Computed values

formula & method & interatomic distance from lithium to the nitrogen atom of the leaving ligand in the reactant [angstrom] & total Wiberg-Mayer bond order to the leaving ligand & relaxed force constant of the bond that breaks [N/m] & net charge on the dissociating ligand in the undissociated reactant from Bader analysis [e] & vertical bond dissociation energy, electronic energy only [kJ/mol] \\
\hline
gas-phase reaction Li(NMe2) → Li + NMe2 & PBE0-D3(BJ) & 1.737 & 0.28 & 190 & -0.90 & 222 \\